Calculated properties

crystal  space group  method  result
BiIn2TeO8  Cmmm, #65  r²SCAN  Vzz(Bi) -43.5 ×10²¹ V/m²; EFG asymmetry parameter η at the Bi site 0.84; magnitude of the Bi quadrupole coupling constant 444 MHz; highest-frequency Bi NQR line 69.5 MHz; Vzz(In) -6.56 ×10²¹ V/m²; EFG asymmetry parameter η at the In site 0.19
Y2PdPt2  P4/mbm  r²SCAN  Vzz(Y) 5.66 ×10²¹ V/m²; EFG asymmetry parameter η at the Y site 0.88; Vzz(Pd) 7.04 ×10²¹ V/m²; EFG asymmetry parameter η at the Pd site 0.00; magnitude of the Pd quadrupole coupling constant 112 MHz; highest-frequency Pd NQR line 33.7 MHz
CaPt6B4  P-3m1, #164  r²SCAN  Vzz(Ca) 2.60 ×10²¹ V/m²; EFG asymmetry parameter η at the Ca site 0.00; magnitude of the Ca quadrupole coupling constant 2.57 MHz; highest-frequency Ca NQR line 0.551 MHz
CrRhPt  I4mm, #107  r²SCAN  Vzz(Cr) -0.88 ×10²¹ V/m²; EFG asymmetry parameter η at the Cr site 0.32; magnitude of the Cr quadrupole coupling constant 3.19 MHz; highest-frequency Cr NQR line 1.62 MHz; Vzz(Rh) 2.15 ×10²¹ V/m²; EFG asymmetry parameter η at the Rh site 0.22
Ca3GaSi3  Imm2, #44  r²SCAN  Vzz(Ga) 2.96 ×10²¹ V/m²; EFG asymmetry parameter η at the Ga site 0.57; magnitude of the Ga quadrupole coupling constant 12.2 MHz; highest-frequency Ga NQR line 6.44 MHz
LaRh2Bi  R-3m, #166  r²SCAN  Vzz(La) -11.3 ×10²¹ V/m²; EFG asymmetry parameter η at the La site 0.00; magnitude of the La quadrupole coupling constant 56.4 MHz; highest-frequency La NQR line 12.1 MHz; Vzz(Rh) 8.23 ×10²¹ V/m²; EFG asymmetry parameter η at the Rh site 0.00
BaAg2SiSe2S2  Fmm2, #42  r²SCAN+rVV10  Vzz(Ag) 10.8 ×10²¹ V/m²; EFG asymmetry parameter η at the Ag site 0.09; Vzz(Ba) -2.38 ×10²¹ V/m²; EFG asymmetry parameter η at the Ba site 0.88; magnitude of the Ba quadrupole coupling constant 13.6 MHz; highest-frequency Ba NQR line 7.63 MHz
AgZnPS4  I-4, #82  r²SCAN  Vzz(Ag) 2.82 ×10²¹ V/m²; EFG asymmetry parameter η at the Ag site 0.00; Vzz(Zn) 0.175 ×10²¹ V/m²; EFG asymmetry parameter η at the Zn site 0.00; magnitude of the Zn quadrupole coupling constant 0.516 MHz; highest-frequency Zn NQR line 0.155 MHz
Cd4TeSe3  Pmm2  r²SCAN+rVV10  Vzz(Te) -6.13 ×10²¹ V/m²; EFG asymmetry parameter η at the Te site 0.70
Zr4GaC2S  P-6m2, #187  r²SCAN  Vzz(Ga) -17.4 ×10²¹ V/m²; EFG asymmetry parameter η at the Ga site 0.00; magnitude of the Ga quadrupole coupling constant 72.0 MHz; highest-frequency Ga NQR line 36.0 MHz; Vzz(C) 0.29 ×10²¹ V/m²; EFG asymmetry parameter η at the C site 0.00
C22H28Br2N4O2PtS2  P-1, #2  r²SCAN+rVV10  Vzz(O) -15.3 ×10²¹ V/m²; EFG asymmetry parameter η at the O site 0.11; magnitude of the O quadrupole coupling constant 9.47 MHz; highest-frequency O NQR line 2.83 MHz; Vzz(S) 18.6 ×10²¹ V/m²; EFG asymmetry parameter η at the S site 0.29
Mg2Rh5GaP2  P4/mbm, #127  r²SCAN  Vzz(Mg) 0.86 ×10²¹ V/m²; EFG asymmetry parameter η at the Mg site 0.48; magnitude of the Mg quadrupole coupling constant 4.16 MHz; highest-frequency Mg NQR line 1.20 MHz; Vzz(Ga) 0.38 ×10²¹ V/m²; EFG asymmetry parameter η at the Ga site 0.00
YSi  Cmcm, #63  r²SCAN  Vzz(Si) -3.20 ×10²¹ V/m²; EFG asymmetry parameter η at the Si site 0.68
HfTi2Mo  Immm  r²SCAN  Vzz(Hf) -12.9 ×10²¹ V/m²; EFG asymmetry parameter η at the Hf site 0.49; magnitude of the Hf quadrupole coupling constant 1050 MHz; highest-frequency Hf NQR line 219 MHz; Vzz(Ti) 2.52 ×10²¹ V/m²; EFG asymmetry parameter η at the Ti site 0.48
ZrGeAs  P4/nmm, #129  r²SCAN  Vzz(Zr) 1.90 ×10²¹ V/m²; EFG asymmetry parameter η at the Zr site 0.00; magnitude of the Zr quadrupole coupling constant 8.08 MHz; highest-frequency Zr NQR line 2.42 MHz; Vzz(Ge) -15.2 ×10²¹ V/m²; EFG asymmetry parameter η at the Ge site 0.00
MgIn2  Immm  r²SCAN  Vzz(Mg) -0.28 ×10²¹ V/m²; EFG asymmetry parameter η at the Mg site 0.26; magnitude of the Mg quadrupole coupling constant 1.33 MHz; highest-frequency Mg NQR line 0.395 MHz; Vzz(In) 2.82 ×10²¹ V/m²; EFG asymmetry parameter η at the In site 0.99
Sc4InSiC2  P-6m2, #187  r²SCAN  Vzz(C) 0.50 ×10²¹ V/m²; EFG asymmetry parameter η at the C site 0.00
TlCaTiCl6  C2/c, #15  r²SCAN+U+rVV10  Vzz(Tl) -2.47 ×10²¹ V/m²; EFG asymmetry parameter η at the Tl site 0.65; Vzz(Ca) 0.98 ×10²¹ V/m²; EFG asymmetry parameter η at the Ca site 0.26; magnitude of the Ca quadrupole coupling constant 0.970 MHz; highest-frequency Ca NQR line 0.206 MHz
C14H14Mn2NO8P  P-1, #2  r²SCAN+rVV10  Vzz(N) -5.54 ×10²¹ V/m²; EFG asymmetry parameter η at the N site 0.15; magnitude of the N quadrupole coupling constant 2.74 MHz; highest-frequency N NQR line 2.15 MHz; Vzz(P) 13.6 ×10²¹ V/m²; EFG asymmetry parameter η at the P site 0.73
Ca3Ni2Al2  Pbcm, #57  r²SCAN  Vzz(Ni) -3.73 ×10²¹ V/m²; EFG asymmetry parameter η at the Ni site 0.49; magnitude of the Ni quadrupole coupling constant 14.6 MHz; highest-frequency Ni NQR line 7.60 MHz
Y3Mg3Zn2Al  P-62m, #189  r²SCAN  Vzz(Y) -5.58 ×10²¹ V/m²; EFG asymmetry parameter η at the Y site 0.83; Vzz(Mg) 0.17 ×10²¹ V/m²; EFG asymmetry parameter η at the Mg site 0.64; magnitude of the Mg quadrupole coupling constant 0.798 MHz; highest-frequency Mg NQR line 0.224 MHz
Sc3PtN  Pm-3m, #221  r²SCAN  Vzz(Sc) -7.34 ×10²¹ V/m²; EFG asymmetry parameter η at the Sc site 0.00; magnitude of the Sc quadrupole coupling constant 39.0 MHz; highest-frequency Sc NQR line 8.36 MHz; Vzz(Pt) 0.00 ×10²¹ V/m²; Vzz(N) 0.00 ×10²¹ V/m²
C22H18CuLu2N2O18  P-1, #2  r²SCAN+rVV10  Vzz(N) -5.81 ×10²¹ V/m²; EFG asymmetry parameter η at the N site 0.09; magnitude of the N quadrupole coupling constant 2.87 MHz; highest-frequency N NQR line 2.22 MHz; Vzz(Lu) 5.83 ×10²¹ V/m²; EFG asymmetry parameter η at the Lu site 0.48
Ag2ZnF8  P4/mcc, #124  r²SCAN  Vzz(F) 20.8 ×10²¹ V/m²; EFG asymmetry parameter η at the F site 0.23
K3Sc3CrTe8  R-3m, #166  r²SCAN+rVV10  Vzz(K) -1.64 ×10²¹ V/m²; EFG asymmetry parameter η at the K site 0.26; magnitude of the K quadrupole coupling constant 2.39 MHz; highest-frequency K NQR line 1.21 MHz; Vzz(Sc) 0.75 ×10²¹ V/m²; EFG asymmetry parameter η at the Sc site 0.90
KEuSiS4  P21/m, #11  r²SCAN  Vzz(K) 0.84 ×10²¹ V/m²; EFG asymmetry parameter η at the K site 0.52; magnitude of the K quadrupole coupling constant 1.22 MHz; highest-frequency K NQR line 0.639 MHz; Vzz(Si) -1.08 ×10²¹ V/m²; EFG asymmetry parameter η at the Si site 0.91
Cu2HgSnSe3S  Cm  r²SCAN  Vzz(Cu) -1.58 ×10²¹ V/m²; EFG asymmetry parameter η at the Cu site 0.28; magnitude of the Cu quadrupole coupling constant 8.39 MHz; highest-frequency Cu NQR line 4.25 MHz; Vzz(Sn) -2.49 ×10²¹ V/m²; EFG asymmetry parameter η at the Sn site 0.42
La4AgC  C2/c  r²SCAN  Vzz(Ag) 3.98 ×10²¹ V/m²; EFG asymmetry parameter η at the Ag site 0.76; Vzz(C) -1.20 ×10²¹ V/m²; EFG asymmetry parameter η at the C site 0.32
BaCuGa  P-1, #2  r²SCAN+rVV10  Vzz(Ba) -4.61 ×10²¹ V/m²; EFG asymmetry parameter η at the Ba site 0.83; magnitude of the Ba quadrupole coupling constant 26.3 MHz; highest-frequency Ba NQR line 14.6 MHz; Vzz(Cu) -3.46 ×10²¹ V/m²; EFG asymmetry parameter η at the Cu site 0.87
La4GeSbSe2  P2/m, #10  r²SCAN+rVV10  Vzz(Ge) 0.91 ×10²¹ V/m²; EFG asymmetry parameter η at the Ge site 0.92; magnitude of the Ge quadrupole coupling constant 4.31 MHz; highest-frequency Ge NQR line 0.666 MHz; Vzz(Sb) 2.26 ×10²¹ V/m²; EFG asymmetry parameter η at the Sb site 0.75
K3HSe2O8  C2/c  r²SCAN  Vzz(H) -0.35 ×10²¹ V/m²; EFG asymmetry parameter η at the H site 0.50; magnitude of the H quadrupole coupling constant 0.024 MHz; highest-frequency H NQR line 0.021 MHz; Vzz(Se) 7.11 ×10²¹ V/m²; EFG asymmetry parameter η at the Se site 0.11
Ti2IrAl3  P63/mmc, #194  r²SCAN  Vzz(Ti) 0.36 ×10²¹ V/m²; EFG asymmetry parameter η at the Ti site 0.00; magnitude of the Ti quadrupole coupling constant 2.12 MHz; highest-frequency Ti NQR line 0.455 MHz; Vzz(Al) -1.37 ×10²¹ V/m²; EFG asymmetry parameter η at the Al site 0.74